Formula	System	Method	Mean length of the Pb atom's bonds to the host (in the third atomic layer (between the dimer rows)) [Å]	Mean length of the Pb atom's bonds to the host (in the fourth atomic layer (between the dimer rows)) [Å]	Mean length of the Pb atom's bonds to the host (in the fourth atomic layer (under a dimer row)) [Å]	Mean length of the Pb atom's bonds to the host (in the sixth atomic layer) [Å]	Mean length of the Pb atom's bonds to the host (in the ninth atomic layer) [Å]
clean Si(001) (2×1) with two atomic layers of Ge on top	neutral Pb atom on Si's site, 2.36 nm² slab cell	r2SCAN+rVV10	2.62	2.60	2.60	2.58	2.57